DFT results

| formula | space group | theory | formation energy [eV/atom] |
|---|---|---|---|
| Ti2Ta3Si4 | P21/c | DFT-r2SCAN | -0.69 |